Task: estimate the r²SCAN result for substitutional Mn on the Ru sublattice at the Σ7 (321)/[-111] STGB in CsCl-type RuAl (solute swapped for a Ru atom 2.1 Å from the plane of the boundary, one per 1.00 nm² of boundary area) (remark: not checked against measurements).
Answer: energy of the segregated solute minus that of the solute on a substitutional site in bulk RuAl -0.17 eV